yttrium(III) oxide(0001) surface (R-3c, no. 167), 5.0-Å-thick slab | HSE06@PBE | calculated minimum direct band gap 3.863 eV [experimental value: bulk Y2O3 (Ia-3): band gap 5.6 eV (approximate)]